According to DFT-PBE, the (11-20) surface of InGaSb2 (space group P3m1) (9.1 Å film) has an avg. NN distance rNN of 2.724 Å, a separation of the film's two opposite outermost atomic planes of 7.627 Å and a shortest nearest-neighbor distance of 2.655 Å.